Computed values

With r2SCAN, we obtain for Sc2Pd3Ag4 [C2/m] an electrons per atom (filled shells, Sc 3d) of 1.8, a band centre from the Fermi level (filled shells, Sc 3d) of -2.46 eV, an electrons per atom (filled shells, Pd 4d) of 9.4, a band centre from the Fermi level (filled shells, Pd 4d) of -2.90 eV, an electrons per atom (filled shells, Ag 4d) of 9.8 and a band centre from the Fermi level (filled shells, Ag 4d) of -5.04 eV. With r2SCAN+rVV10, we obtain for C6H14AgClN2O4 [P21/m] an electrons per atom (filled shells, N 2p) of 4.1, a band centre from the valence band top (filled shells, N 2p) of -5.30 eV, an electrons per atom (filled shells, H 1s) of 0.6, a band centre from the valence band top (filled shells, H 1s) of -5.11 eV, an electrons per atom (filled shells, Cl 3p) of 1.4 and a band centre from the valence band top (filled shells, Cl 3p) of -8.33 eV. Calculations on Gd3VO5(OH)3 [P2_1/m] with r2SCAN+U yield an electrons per atom (filled shells, O 2p) of 4.9, a band centre from the valence band top (filled shells, O 2p) of -3.92 eV, an electrons per atom (filled shells, H 1s) of 0.3 and a band centre from the valence band top (filled shells, H 1s) of -7.27 eV. Calculations on SrY2S4 [Fd-3m] with r2SCAN+rVV10 yield an electrons per atom (filled shells, Y 4d) of 1.7, an electrons per atom (filled shells, S 3p) of 5.0 and a band centre from the valence band top (filled shells, S 3p) of -1.29 eV. Calculations on SrIr2GaSn [P4/nmm] with r2SCAN yield an electrons per atom (filled shells, Sn 5s) of 1.4, a band centre from the Fermi level (filled shells, Sn 5s) of -8.21 eV, an electrons per atom (filled shells, Sn 5p) of 2.9 and a band centre from the Fermi level (filled shells, Sn 5p) of -3.52 eV. Calculations on Ba2PtH6 [Cmce] with r2SCAN yield an electrons per atom (filled shells, Ba 5p) of 6.0, a band centre from the valence band top (filled shells, Ba 5p) of -12.03 eV, an electrons per atom (filled shells, Pt 5d) of 9.1, a band centre from the valence band top (filled shells, Pt 5d) of -2.32 eV, an electrons per atom (filled shells, H 1s) of 1.4 and a band centre from the valence band top (filled shells, H 1s) of -2.46 eV. Calculations on AgInSn [Ima2] with r2SCAN yield an electrons per atom (filled shells, Sn 5s) of 1.6, a band centre from the Fermi level (filled shells, Sn 5s) of -6.80 eV, an electrons per atom (filled shells, Sn 5p) of 2.5 and a band centre from the Fermi level (filled shells, Sn 5p) of -3.16 eV. Calculations on SrCe2ZnN4 [Cmcm] with r2SCAN yield an electrons per atom (filled shells, Ce 5d) of 1.8, a band centre from the valence band top (filled shells, Ce 5d) of -2.23 eV, an electrons per atom (filled shells, Ce 4f) of 1.0, a band centre from the valence band top (filled shells, Ce 4f) of -0.85 eV, an electrons per atom (filled shells, Zn 3d) of 9.9 and a band centre from the valence band top (filled shells, Zn 3d) of -6.24 eV.